PBEsol predicts that Sn<sub>3</sub>SeTe<sub>2</sub> (C2/m) has a heat of formation of -0.33 eV per atom.
PBE+D3(BJ) predicts that a 2D slab of BiInPCl (R3m) (1 ML) has a heat of formation of -0.25 eV per atom.
PET-MAD-S 1.6 (machine-learned potential) gives AlLaTe<sub>3</sub> (I-4m2) a heat of formation of -1.11 eV per atom.
MACE-MPA-0 (machine-learned potential) predicts that In3AlGaN2As3 (Cm) has a heat of formation of -0.21 eV per atom.
PBEsol gives ordered Sn<sub>0.5</sub>Si<sub>0.5</sub>O<sub>2</sub> (C222<sub>1</sub>) a heat of formation of -2.08 eV per atom.
LDA predicts that PbSnSi<sub>4</sub>C<sub>5</sub>Ge (Cm) has a heat of formation of 0.51 eV per atom.
PBEsol predicts that thiospinel CuCo<sub>2</sub>S<sub>4</sub> has a heat of formation of -0.53 eV per atom.
PBE gives trigonal Ge3SSeTe (P3m1, No. 156) (remark: doubtful: it includes the strain energy of another functional's geometry) a heat of formation of -0.14 eV per atom.
optB88-vdW gives Hf2Ti2AuZn (Cm) (remark: doubtful: it includes the strain energy of another functional's geometry) a heat of formation of -0.29 eV per atom.
LAK predicts that BiSnSbTe<sub>4</sub> (C2/m) (remark: doubtful: it includes the strain energy of another functional's geometry) has a heat of formation of 0.06 eV per atom.
PBE gives ordered Sn<sub>0.2</sub>Si<sub>0.8</sub> (C2) (remark: doubtful: it includes the strain energy of another functional's geometry) a heat of formation of 0.10 eV per atom.
PET-MAD-S 1.6 (machine-learned potential) gives a 2D slab of 2H-tungsten ditelluride (P6<sub>3</sub>/mmc) (1 ML) (remark: doubtful: it includes the strain energy of another functional's geometry) a heat of formation of -0.06 eV per atom.
PBE predicts that Li2BiNbO6 (R3) has a heat of formation of -1.83 eV per atom.
PBE+D3(BJ) predicts that Ga<sub>3</sub>LiNa<sub>2</sub>S<sub>3</sub>Se<sub>3</sub> (P31m) (remark: doubtful: it includes the strain energy of another functional's geometry) has a heat of formation of -0.87 eV per atom.
PET-OMAD-S (machine-learned potential) predicts that ordered Sc<sub>0.5</sub>In<sub>0.125</sub>Al<sub>0.375</sub>N (P2/m) has a heat of formation of -1.40 eV per atom.
PBE+D3(BJ) gives ordered In<sub>2</sub>Si<sub>1.5</sub>Ge<sub>0.5</sub>O<sub>7</sub> (R-3m) (remark: doubtful: it includes the strain energy of another functional's geometry) a heat of formation of -2.10 eV per atom.
PBE+D3 predicts that beta-Sn3N4 (P63/m) (remark: doubtful: it includes the strain energy of another functional's geometry) has a heat of formation of 0.28 eV per atom.
PBEsol gives Pd<sub>2</sub>ZrSrSb<sub>2</sub> (R3m) a heat of formation of -0.87 eV per atom.
MACE-MPA-0+D3(BJ) (machine-learned potential) predicts that Sr3SnHf2O9 (Cmmm) has a heat of formation of -3.24 eV per atom.
PET-OMat-S+D3(BJ) (machine-learned potential) gives ordered InSb<sub>0.25</sub>As<sub>0.75</sub> (P-43m) a heat of formation of -0.12 eV per atom.
PBE+D3(BJ) gives ordered In<sub>0.5</sub>Ga<sub>0.5</sub>S (R3m) a heat of formation of -0.65 eV per atom.
PBEsol gives InY<sub>2</sub>N<sub>3</sub> (Pmmm) a heat of formation of -1.19 eV per atom.
MACE-MPA-0 (machine-learned potential) predicts that monoclinic Pb2SeSO6 (Pm, No. 6) has a heat of formation of -1.33 eV per atom.
PBEsol predicts that Cd<sub>2</sub>BaSb<sub>2</sub> (P-3m1) has a heat of formation of -0.53 eV per atom.
PBEsol gives ordered PbTe<sub>0.75</sub>Se<sub>0.25</sub> (Pm-3m) a heat of formation of -0.39 eV per atom.
rev-vdW-DF2 predicts that SnPS<sub>3</sub> (R-3) has a heat of formation of -0.43 eV per atom.
SCAN predicts that Al<sub>6</sub>PAs<sub>5</sub> (Pm) (remark: doubtful: it includes the strain energy of another functional's geometry) has a heat of formation of -0.63 eV per atom.
PBE+D3(BJ) predicts that ordered Mg<sub>0.25</sub>Zn<sub>0.75</sub>Te (P6<sub>3</sub>mc) (remark: doubtful: it includes the strain energy of another functional's geometry) has a heat of formation of -0.46 eV per atom.
PBEsol gives ordered GaP<sub>0.5</sub>As<sub>0.5</sub> (P3m1) a heat of formation of -0.34 eV per atom.
r2SCAN predicts that HfZr3NbN5 (Imm2) has a heat of formation of -1.82 eV per atom.
PW91 predicts that ordered Al<sub>0.75</sub>Ga<sub>0.25</sub>As (P-43m) has a heat of formation of -0.48 eV per atom.
r2SCAN predicts that InTiZrN (P-6m2) (remark: doubtful: it includes the strain energy of another functional's geometry) has a heat of formation of -1.19 eV per atom.